Calculated properties

According to DFT-PBEsol, Bi₃Ba₂Li₈Sb [Pm, No. 6] has a mean interatomic distance between bismuth and its 7 nearest neighbouring atoms of 2.926 Å and a mean interatomic distance between antimony and its 7 nearest neighbouring atoms of 2.893 Å.